DFT results

According to a thermal average over PBEsol's bands (fitted to HSE06's, with spin-orbit coupling), InAlP2 in P-4m2 has a hole conductivity effective mass (HSE06 bands) of 0.528 m_e. According to a thermal average over PBEsol's bands (fitted to HSE06's, with spin-orbit coupling), geikielite (MgTiO3) in R-3 has a hole conductivity effective mass (HSE06 bands) of 3.911 m_e. At the a thermal average over PBEsol's bands (fitted to HSE06's, with spin-orbit coupling) level, CaMg2Sb2 in P-3m1 shows a hole conductivity effective mass (HSE06 bands) of 0.312 m_e. At the a thermal average over PBEsol's bands (fitted to HSE06's, with spin-orbit coupling) level, MgCd2S3 in Cmc21 shows a hole conductivity effective mass (HSE06 bands) of 1.630 m_e. According to a thermal average over PBEsol's bands (fitted to HSE06's, with spin-orbit coupling), AgAl3Sb2Te2 in P-4m2 has a hole conductivity effective mass (HSE06 bands) of 0.485 m_e. At the a thermal average over PBEsol's bands (fitted to HSE06's, with spin-orbit coupling) level, chalcopyrite CdGeP2 shows a hole conductivity effective mass (HSE06 bands) of 0.373 m_e. According to a thermal average over PBEsol's bands (fitted to HSE06's, with spin-orbit coupling), defect chalcopyrite CdGa2Se4 in I-4 has a hole conductivity effective mass (HSE06 bands) of 0.850 m_e. At the a thermal average over PBEsol's bands (fitted to HSE06's) level, rhombohedral CdSnO3 (carriers: holes) shows a hole conductivity effective mass (HSE06 bands) of 3.509 m_e. At the a thermal average over PBEsol's bands (fitted to HSE06's, with spin-orbit coupling) level, CaHfF6 in Fm-3m shows a hole conductivity effective mass (HSE06 bands) of 5.806 m_e.